DFT results

r2SCAN predicts that fcc rhodium (210) with a clean, smooth surface (primitive surface unit cell) (remark: not checked against measurements) has a fraction of electrons reflected into another band of 0.43.

r2SCAN predicts that flat, uncovered (112) face of MoSi2 in the C11b structure, ending in a layer of Si atoms (cleaved so that the top layer lies 0.65 Å above the next layer, (Mo), 1×1 cell) (remark: not checked against measurements) has a fraction of electrons reflected into another band of 0.03.

r2SCAN gives Ni-terminated NiAl(100) surface, CsCl structure type, atomically flat and clean (primitive surface unit cell) (remark: not checked against measurements) a fraction of electrons reflected into another band of 0.03.

r2SCAN gives LiAl(111) (B32 phase) with a clean, flat Al-terminated surface (cleaved so that the top layer lies 0.92 Å above the next layer, (Li), 1×1 cell) (remark: not checked against measurements) a fraction of electrons reflected into another band of 0.08.

r2SCAN gives Si-terminated RuSi(100) surface, CsCl structure type, atomically flat and clean (primitive surface unit cell) (remark: not checked against measurements) a fraction of electrons reflected into another band of 0.06.

r2SCAN gives Si-terminated TiSi(100) surface, FeB structure type, atomically flat and clean (cleaved so that the top layer lies 0.57 Å above the next layer, (Si), 1×1 cell) (remark: not checked against measurements) a fraction of electrons reflected into another band of 0.24.

r2SCAN predicts that MnP-type NiSi(010) with a flat, clean surface (primitive surface cell) (remark: not checked against measurements) has a fraction of electrons reflected into another band of 0.19.

r2SCAN predicts that fcc iridium (310) with a clean, smooth surface (primitive surface unit cell) (remark: not checked against measurements) has a fraction of electrons reflected into another band of 0.41.

r2SCAN gives the clean, flat bcc Mo(321) surface (primitive surface unit cell) (remark: not checked against measurements) a fraction of electrons reflected into another band of 0.24.

r2SCAN gives Al-terminated D022 Al3Nb(101) with a flat, clean surface (cut with its top layer 0.88 Å above the next (Nb) layer, primitive surface cell) (remark: not checked against measurements) a fraction of electrons reflected into another band of 0.09.

r2SCAN gives Al-terminated CsCl-type IrAl(100) with a flat, clean surface (primitive surface cell) (remark: not checked against measurements) a fraction of electrons reflected into another band of 0.00.

r2SCAN gives CsCl-type RhAl(110) with an ordered adlayer of one O atom per primitive surface cell (primitive surface cell) (remark: not checked against measurements; the layer's order was imposed; the layer has no moiré or disorder to scatter from) a fraction of electrons reflected into another band of 0.02.